First-principles data

When the Cu (111)–ML GeSe interface is calculated with r2SCAN+rVV10, the unrelaxed work of separation is 1.19 J/m², the spacing is 2.44 Å, the work function of the contact is 5.00 eV and the change of vacuum level on adding the sheet is -0.494 eV.

When NdNbO4 (22-1) with an YF3 (101) overlayer is calculated with r2SCAN+rVV10, the work of separation is 1.51 J/m², the shortest distance across is 2.20 Å and the interface dipole is 0.187 eV.

We ran r2SCAN+rVV10 on Cc Ga2Se3(010) on Fm-3m ThO2(110) and found that its work of separation is 1.38 J/m², its shortest distance across is 1.89 Å and its interface dipole is 2.88 eV.

When InGaZnO4 (11-20) with an Al (111) overlayer is calculated with r2SCAN+rVV10 with HSE06 band edges (remark: this method failed a lab check: a barrier's change between two metals on one substrate), the electron barrier is -0.145 eV and the hole barrier is 3.13 eV.